| compound | method | remark | thermochemical onset at 0 K [eV] |
|---|---|---|---|
| electron-impact cracking of Nb(O)H gas to NbO⁺ + H + 2e⁻ | r²SCAN-D4//ωB97X-D3(BJ) | not checked against measurements | 10.14 |